Computed values

Task: estimate the r2SCAN+rVV10 result for Cs2 Se5 in P212121.
Answer: total magnetic moment per atom 0.0 μB per atom

Q: What does r²SCAN give for Sb1 Tl12 in Im-3?
A: The enthalpy of formation is 0.0 eV/atom.

Q: What does strained cells' stresses (r2SCAN) give for ecandrewsite (ZnTiO3)?
A: The longitudinal elastic constant supplied to AMSET is 278 GPa.

Q: What does HSE06 give for Gd1 O8 P2 Tb1 in I-4m2 (remark: 4f moments left out; the magnetic order is undecided)?
A: The largest atom-resolved magnetic moment is 6.89 μ_B, the net magnetization is 0.55 T and the energetic preference for ferromagnetism over the lowest-lying alternative ordering is 0.0 meV per magnetic atom.